First-principles data

compound  space group  method  remark  net magnetic moment μ [μB per atom]
Ba₂LaNbO₆  No. 12  r²SCANh  -  0.00
AgAuAs₂Te₂  No. 2  r²SCAN+rVV10  -  0.00
Mg₄HgS₅  No. 160  HSE06 hybrid DFT  -  0.00
Zn₄TeSe₃  No. 215  r²SCAN+rVV10  -  0.00
NbMoN  No. 109  r2SCAN meta-GGA  -  0.00
C11b rhenium disilicide  -  DFT (PBEsol)  -  0.00
dysprosium oxymolybdate  No. 13  r2SCAN meta-GGA  4f moments left out  0.00
tellurobismuthite (dibismuth tritelluride)  -  rev-vdW-DF2  -  0.00
Cs2W3Mo3Se3S3  P-6  r²SCAN+rVV10  -  0.00
LiAg3  P63/mmc  r2SCAN meta-GGA  -  0.00
ZnPt₂O₃  No. 119  r2SCAN meta-GGA  -  0.00
La₂MgPd₃Be₁₂  No. 191  r2SCAN meta-GGA  -  0.00
V₆ON₅  No. 189  DFT (PBEsol)  -  0.00
Li₂BaS₂  No. 139  r²SCAN+rVV10  -  0.00
HfNb  Imma  r2SCAN meta-GGA  -  0.00
Li₄La₃Pt₄  No. 71  r2SCAN meta-GGA  -  0.00
disodium dimolybdate  No. 64  r2SCAN meta-GGA  -  0.00
ZrGeO4  I41/amd  r2SCAN meta-GGA  -  0.00
Ba₂NiTeO₆  No. 12  r²SCAN+U  -  0.00
Bi2OSe2  C2/m  r²SCAN+rVV10  -  0.00
Mg₂HgAs₂  No. 73  r²SCAN+rVV10  -  0.00
ZrMoC₂  No. 194  r2SCAN meta-GGA  -  0.00
HgWS2  P-6m2  r²SCAN+rVV10  -  0.00
Re₂AgB₃  No. 164  DFT (PBEsol)  -  0.00